First-principles data

Compound & Case & Functional & Remark & Thermodynamic threshold (T = 0 K) [eV] \\
\hline
gas-phase dissociative electron attachment e⁻ + RhCp(CO)(PH3) → Rh(CO)(PH3) + Cp⁻ & - & B2GP-PLYP-D3(BJ)//ωB97X-D3(BJ) & not checked against measurements & 2.09 \\
Rh⁺ + I⁻ ion-pair channel in gas-phase electron–RhI collisions & - & PBE0-D3(BJ)//ωB97X-D3(BJ) & not checked against measurements; an atom's spin-orbit lowering may be too small & 7.22 \\
the gas-phase ion-pair formation e⁻ + InH(NH3) → InH⁻ + NH3⁺ + e⁻ & - & r²SCAN-D4//ωB97X-D3(BJ) & not checked against measurements & 9.90 \\
reaction CF$_{3}$NO(g) + e⁻ → CF$_{3}$N⁻(g) + O(g) & parent molecule: trifluoronitrosomethane & PBE0-D3(BJ)//ωB97X-D3(BJ) & not checked against measurements & 2.56 \\
the gas-phase dissociative electron attachment e⁻ + SnI4 → SnI3⁻ + I & - & PBE0-D3(BJ)//ωB97X-D3(BJ) & not checked against measurements & -1.54 \\
gas-phase dissociative electron attachment e⁻ + Ni(CO)2(NCMe) → Ni(CO)(NCMe)⁻ + CO & NCMe: acetonitrile & B2GP-PLYP-D3(BJ)//ωB97X-D3(BJ) & not checked against measurements; the double hybrid and the other functionals disagree; spin-contaminated & 3.32 \\
gas-phase dissociative ionization e⁻ + NHiPr → iPr⁺ + NH + 2 e⁻ & parent molecule: isopropylaminyl radical & PBE0-D3(BJ)//ωB97X-D3(BJ) & not checked against measurements & 10.64 \\
gas-phase dissociative ionization e⁻ + GaCl3(OMe2) → GaCl2(OMe2) + Cl⁺ + 2 e⁻ & - & PBE0-D3(BJ)//ωB97X-D3(BJ) & not checked against measurements & 17.33 \\
the gas-phase ion-pair formation e⁻ + RuF(CO)3 → Ru(CO)3⁺ + F⁻ + e⁻ & - & B2GP-PLYP-D3(BJ)//ωB97X-D3(BJ) & not checked against measurements & 8.37 \\
gas-phase EI fragmentation H$_{3}$PO$_{3}$ + e⁻ → [PO(OH)$_{2}$]⁺ + H + 2e⁻ & parent molecule: phosphonic acid & r²SCAN-D4//ωB97X-D3(BJ) & not checked against measurements & 11.87 \\
dissociation of an isolated IrH$_{2}$ molecule into IrH and H⁻ upon capture of a free electron & - & ωB97M-V//ωB97X-D3(BJ) & not checked against measurements & 2.26 \\
gas-phase dissociative ionization e⁻ + HfMe(NMe2)2 → Hf(NMe2)2⁺ + CH3 + 2 e⁻ & - & B2GP-PLYP-D3(BJ)//ωB97X-D3(BJ) & not checked against measurements & 8.63 \\
reaction RuH(PF$_{3}$)$_{2}$(g) + e⁻ → RuH(PF$_{3}$)(g) + PF$_{3}$⁻(g) & - & PBE0-D3(BJ)//ωB97X-D3(BJ) & not checked against measurements & 1.92 \\
the gas-phase dissociative electron attachment e⁻ + TiCp(OMe) → TiCp⁻ + OCH3 & - & r²SCAN-D4//ωB97X-D3(BJ) & not checked against measurements; a ground state's spin is unsure; an electronic state is unsure & 4.53 \\
gas-phase dissociative ionization e⁻ + Hf(NEt2) → Hf + NEt2⁺ (rearranged) + 2 e⁻ & - & CCSD(T)//ωB97X-D3(BJ) & not checked against measurements; an atom's spin-orbit lowering may be too small & 9.11 \\
gas-phase dissociative electron attachment e⁻ + MoMeCl2 → MoCl2⁻ + CH3 & - & ωB97M-V//ωB97X-D3(BJ) & not checked against measurements & 0.11 \\
the gas-phase dissociative electron attachment e⁻ + HfCl3(OSiMe3) → HfCl2(OSiMe3) + Cl⁻ & - & B2GP-PLYP-D3(BJ)//ωB97X-D3(BJ) & not checked against measurements & 1.84 \\
gas-phase dissociative ionization e⁻ + ZnMeF → ZnF + CH3⁺ + 2 e⁻ & - & B2GP-PLYP-D3(BJ)//ωB97X-D3(BJ) & not checked against measurements & 12.95 \\
the gas-phase dissociative electron attachment e⁻ + GeH2(GeH3) → GeH2⁻ + GeH3 & - & PBE0-D3(BJ)//ωB97X-D3(BJ) & not checked against measurements & 0.86 \\
gas-phase ion-pair formation e⁻ + SiMeBr → SiBr⁺ + CH3⁻ + e⁻ & - & r²SCAN-D4//ωB97X-D3(BJ) & not checked against measurements & 10.40 \\
gas-phase dissociative electron attachment e⁻ + n-C6H14 → CH3CH2CH2CH2CH2⁻ + CH3 & parent molecule: hexane & ωB97M-V//ωB97X-D3(BJ) & not checked against measurements & 3.82 \\
Si$_{2}$H$_{3}$ + H⁺ + 2e⁻ channel in the electron ionization of gas-phase Si$_{2}$H$_{4}$ & parent molecule: disilene & PBE0-D3(BJ)//ωB97X-D3(BJ) & not checked against measurements & 16.87 \\
the gas-phase ion-pair formation e⁻ + Ti(NMe2)2(OH) → Ti(NMe2)2⁺ + OH⁻ + e⁻ & - & B2GP-PLYP-D3(BJ)//ωB97X-D3(BJ) & not checked against measurements & 9.23 \\
reaction Ge$_{2}$H$_{6}$(g) + e⁻ → GeH$_{2}$(GeH$_{3}$)⁻(g) + H(g) & - & CCSD(T)//ωB97X-D3(BJ) & not checked against measurements & 1.43 \\
gas-phase EI fragmentation InOI + e⁻ → [InI]⁺ + O + 2e⁻ & - & B2GP-PLYP-D3(BJ)//ωB97X-D3(BJ) & not checked against measurements & 11.11 \\
gas-phase dissociative ionization e⁻ + Ir(allyl)(CO)3 → Ir(allyl)(CO)2⁺ + CO + 2 e⁻ & - & ωB97M-V//ωB97X-D3(BJ) & not checked against measurements; far from the other functionals & 8.58 \\
dissociation of an isolated RuF$_{2}$ molecule into RuF and F⁻ upon capture of a free electron & - & CCSD(T)//ωB97X-D3(BJ) & not checked against measurements & 2.00 \\
dissociation of an isolated TaHCl molecule into TaCl and H⁻ upon capture of a free electron & - & B2GP-PLYP-D3(BJ)//ωB97X-D3(BJ) & not checked against measurements; includes a large, rough spin-orbit shift; a ground state's spin is unsure; spin-contaminated & 2.33 \\
the gas-phase ion-pair formation e⁻ + SbCl2(OEt) → SbCl2⁻ + OEt⁺ (rearranged) + e⁻ & - & ωB97M-V//ωB97X-D3(BJ) & not checked against measurements; a ground state's spin is unsure & 7.44 \\
gas-phase dissociative electron attachment e⁻ + HfCl(OEt) → Hf(OEt) + Cl⁻ & - & B2GP-PLYP-D3(BJ)//ωB97X-D3(BJ) & not checked against measurements; the spin-orbit correction may lower a closed shell slightly too much & 1.79 \\
gas-phase dissociative electron attachment e⁻ + SiMe2I2 → SiMeI2 + CH3⁻ & - & PBE0-D3(BJ)//ωB97X-D3(BJ) & not checked against measurements & 3.71 \\
gas-phase ion-pair dissociation e⁻ + RhOF → RhF⁺ + O⁻ + e⁻ & - & ωB97M-V//ωB97X-D3(BJ) & not checked against measurements; unsure, as CCSD(T) disagrees & 11.63 \\